wurtzite AlN with Sc on 8.33% of the cation sites (stress-free, one quasi-random Al44Sc4N48 cell, lowest unconstrained path found for polarization reversal in 48 formula units) was studied in HSE06 on r2SCAN+rVV10 geometries (remark: not checked against measurements), where its ferroelectric switching barrier equals 79.9 meV per formula unit.
Within DFT (LDA), polar orthorhombic (Pca21) Hf0.5Zr0.5O2 with Y on 6.25% of the cation sites and compensating vacancies on 1.56% of the O sites ((111) film at -1% biaxial strain, one quasi-random Hf15Zr15Y2O63 cell, uniform polarization reversal with oxygen crossing the cation planes, through Pbcm) (remark: not checked against measurements) is found to have a ferroelectric switching barrier of 142.3 meV per formula unit, an energy of the switched state relative to the initial state, with the dopant sites unchanged of 6.3 meV per formula unit and a spontaneous polarization Ps (half the switched charge along c) of 65.8 μC/cm2.
the polar Pca2₁ phase of ZrO2 with 3.12 cat.% Sc and F on 1.56% of anion sites (stress-free, one quasi-random Zr31ScO63F cell, uniform polarization reversal with the polar and spacer layers swapping roles) was studied in HSE06 on r2SCAN+rVV10 geometries (remark: not checked against measurements; may be too low, as this method's own top may lie elsewhere; another path to the same state is lower), where its ferroelectric switching barrier equals 52.1 meV per formula unit.
Within DFT (r2SCAN), Hf0.5Zr0.5O2:Ge (Pca2₁, Ge on 6.25% of cation sites) ((001) film at 0% biaxial strain, one quasi-random Hf15Zr15Ge2O64 cell, lowest unconstrained path found for polarization reversal in 32 formula units) (remark: not checked against measurements) is found to have a ferroelectric switching barrier of 17.8 meV per formula unit.
Within DFT (PBEsol), Hf0.5Zr0.5O2:Gd (Pca2₁, 6.25% cation-site substitution, 1.56% of O sites vacant for charge balance) ((001) film at -2% biaxial strain, one quasi-random Hf15Zr15Gd2O63 cell, uniform polarization reversal with the polar and spacer layers swapping roles) (remark: not checked against measurements) is found to have a ferroelectric switching barrier of 48.6 meV per formula unit, an energy of the switched state relative to the initial state, with the dopant sites unchanged of 25.0 meV per formula unit and a spontaneous polarization Ps (half the switched charge along c) of 54.4 μC/cm2.
ZrO2:Ti (Pca2₁, Ti on 6.25% of cation sites) ((111) film at -2% biaxial strain, one quasi-random Zr30Ti2O64 cell, lowest unconstrained path found for polarization reversal in 32 formula units) was studied in DFT (PBEsol) (remark: not checked against measurements), where its ferroelectric switching barrier equals 19.1 meV per formula unit.
polar orthorhombic (Pca21) Hf0.5Zr0.5O2 with Ce on 3.12% of the cation sites (stress-free, one quasi-random Zr16Hf15CeO64 cell, lowest unconstrained path found for polarization reversal in 32 formula units) was studied in DFT (r2SCAN) (remark: not checked against measurements; its saddle is one of uniform reversal), where its ferroelectric switching barrier equals 53.9 meV per formula unit.
Within HSE06 on r2SCAN+rVV10 geometries, HfO2:Sr (Pca2₁, 3.12% cation-site substitution, 1.56% of O sites vacant for charge balance) ((001) film at -1% biaxial strain, one quasi-random Hf31SrO63 cell, lowest unconstrained path found for polarization reversal in 32 formula units) (remark: not checked against measurements; the path passes a structure below both polar states) is found to have a ferroelectric switching barrier of 35.3 meV per formula unit.
HfO2:Ba (Pca2₁, 3.12% cation-site substitution, 1.56% of O sites vacant for charge balance) ((001) film at -2% biaxial strain, one quasi-random Hf31BaO63 cell, uniform polarization reversal with oxygen crossing the cation planes, through Pbcm) was studied in r2SCAN+rVV10 (remark: not checked against measurements), where its ferroelectric switching barrier equals 137.8 meV per formula unit, its energy of the switched state relative to the initial state, with the dopant sites unchanged equals -0.1 meV per formula unit and its spontaneous polarization Ps (half the switched charge along c) equals 63.2 μC/cm2.
o-HfO2 (Pca2₁, polar) with 3.12% of O sites vacant and uncompensated ((111) film at -2% biaxial strain, Hf32O62 cell, uniform polarization reversal with the polar and spacer layers swapping roles) was studied in DFT (LDA) (remark: not checked against measurements), where its ferroelectric switching barrier equals 67.0 meV per formula unit, its energy of the switched state relative to the initial state, with the dopant sites unchanged equals 9.9 meV per formula unit and its spontaneous polarization Ps (half the switched charge along c) equals 62.0 μC/cm2.
Ca and Zr co-doped wurtzite AlN (16.7% and 16.7% of cation sites, respectively) (stress-free, one quasi-random Al32Ca8Zr8N48 cell, lowest unconstrained path found for polarization reversal in 48 formula units) was studied in DFT (PBEsol) (remark: not checked against measurements), where its ferroelectric switching barrier equals 34.3 meV per formula unit.
Within DFT (LDA), HfO2:Ba (Pca2₁, 6.25% cation-site substitution, 3.12% of O sites vacant for charge balance) (stress-free, one quasi-random Hf30Ba2O62 cell, uniform polarization reversal with oxygen crossing the cation planes, through Pbcm) (remark: not checked against measurements) is found to have a ferroelectric switching barrier of 137.0 meV per formula unit, an energy of the switched state relative to the initial state, with the dopant sites unchanged of 0.0 meV per formula unit and a spontaneous polarization Ps (half the switched charge along c) of 61.0 μC/cm2.
polar orthorhombic (Pca21) ZrO2 with Y on 6.25% of the cation sites and Nb on 6.25% of the cation sites ((001) film at -2% biaxial strain, one quasi-random Zr28Y2Nb2O64 cell, uniform polarization reversal with oxygen crossing the cation planes, through Pbcm) was studied in HSE06 on r2SCAN+rVV10 geometries (remark: not checked against measurements), where its ferroelectric switching barrier equals 138.8 meV per formula unit.
ZrO2:In (Pca2₁, 12.5% cation-site substitution, 3.12% of O sites vacant for charge balance) (stress-free, one quasi-random Zr28In4O62 cell, uniform polarization reversal through the tetragonal structure) was studied in DFT (PBEsol) (remark: not checked against measurements), where its ferroelectric switching barrier equals 30.7 meV per formula unit, its energy of the switched state relative to the initial state, with the dopant sites unchanged equals 28.1 meV per formula unit and its spontaneous polarization Ps (half the switched charge along c) equals 41.5 μC/cm2.
Sn-doped, O-deficient polar orthorhombic Pca2_1 ZrO2 with Sn on 3.12% of cation sites and uncompensated vacancies on 1.56% of O sites (stress-free, one quasi-random Zr31SnO63 cell, uniform polarization reversal through the tetragonal structure) was studied in HSE06 on r2SCAN+rVV10 geometries (remark: not checked against measurements), where its ferroelectric switching barrier equals 37.5 meV per formula unit.
Within r2SCAN+rVV10, ZrO2:Gd (Pca2₁, 6.25% cation-site substitution, 1.56% of O sites vacant for charge balance) ((001) film at +1% biaxial strain, one quasi-random Zr30Gd2O63 cell, uniform polarization reversal with oxygen crossing the cation planes, through Pbcm) (remark: not checked against measurements) is found to have a ferroelectric switching barrier of 149.1 meV per formula unit, an energy of the switched state relative to the initial state, with the dopant sites unchanged of 15.1 meV per formula unit and a spontaneous polarization Ps (half the switched charge along c) of 68.4 μC/cm2.
polar orthorhombic ZrO2 (space group Pca2_1) with 3.12% of the cations replaced by Sc and 3.12% by Nb (stress-free, one quasi-random Zr30ScNbO64 cell, uniform polarization reversal with the polar and spacer layers swapping roles) was studied in DFT (r2SCAN) (remark: not checked against measurements; another path to the same state is lower), where its ferroelectric switching barrier equals 71.2 meV per formula unit.
HfO2:Mg (Pca2₁, 3.12% cation-site substitution, 1.56% of O sites vacant for charge balance) ((001) film at -1% biaxial strain, one quasi-random Hf31MgO63 cell, lowest unconstrained path found for polarization reversal in 32 formula units) was studied in HSE06 on r2SCAN+rVV10 geometries (remark: not checked against measurements; the path passes a structure below both polar states), where its ferroelectric switching barrier equals 34.1 meV per formula unit.
Zn and Ti co-doped wurtzite GaN (16.7% and 16.7% of cation sites, respectively) (stress-free, one quasi-random Ga32Zn8Ti8N48 cell, lowest unconstrained path found for polarization reversal in 48 formula units) was studied in DFT (PBEsol) (remark: not checked against measurements), where its ferroelectric switching barrier equals 97.7 meV per formula unit.
Within HSE06 on r2SCAN+rVV10 geometries, polar orthorhombic ZrO2 (space group Pca2₁) (stress-free, lowest unconstrained path found for polarization reversal in 32 formula units) (remark: not checked against measurements; its saddle is one of uniform reversal) is found to have a ferroelectric switching barrier of 40.9 meV per formula unit.
Within r2SCAN+rVV10, Ca and Si co-doped wurtzite AlN (4.17% and 4.17% of cation sites, respectively) (stress-free, one quasi-random Al44Ca2Si2N48 cell, uniform polarization reversal through the layered hexagonal structure) (remark: not checked against measurements) is found to have a ferroelectric switching barrier of 248.2 meV per formula unit, an energy of the switched state relative to the initial state, with the dopant sites unchanged of 2.6 meV per formula unit and a spontaneous polarization Ps (half the switched charge along c) of 133.6 μC/cm2.
Within DFT (LDA), magnesium-doped wurtzite ZnO (50% of cation sites) ((0001) film at +1% biaxial strain, one quasi-random Zn24Mg24O48 cell, lowest unconstrained path found for polarization reversal in 48 formula units) (remark: not checked against measurements) is found to have a ferroelectric switching barrier of 53.7 meV per formula unit.
Within HSE06 on r2SCAN+rVV10 geometries, Hf-doped wurtzite Al0.75Sc0.25N with Hf on 12.5% of cation sites and charge-compensating vacancies on 4.17% of cation sites (stress-free, one quasi-random Al28Sc12Hf6N48 cell, lowest unconstrained path found for polarization reversal in 48 formula units) (remark: not checked against measurements) is found to have a ferroelectric switching barrier of 35.2 meV per formula unit.
Within r2SCAN+rVV10, Zn and Ta co-doped wurtzite AlN (25% and 12.5% of cation sites, respectively) (stress-free, one quasi-random Al30Zn12Ta6N48 cell, lowest unconstrained path found for polarization reversal in 48 formula units) (remark: not checked against measurements) is found to have a ferroelectric switching barrier of 71.6 meV per formula unit.